Simulation summary

[r2SCAN] molybdenum substituted for silicon at the coincidence interface between silicon-terminated CoSi2(111) and ruthenium (0001), most stable site, one solute atom per 0.86 nm², matched at 7:13 surface cells, rotated by 5.2°, Ru strained by 2% and 2% (remark: an idealized interface, with no sites tried inside the Ru): shortest Mo-Co distance from the solute = 2.31 Å, shortest Mo-Si distance from the solute = 2.66 Å, Bader charge of the Mo solute = 0.79 e, Voronoi volume of the Mo solute = 14.1 Å³